{"formula": "Zr2AtBr5", "sg": "Amm2, No. 38", "xc": "r²SCAN+rVV10", "formation energy per atom [eV per atom]": -1.46}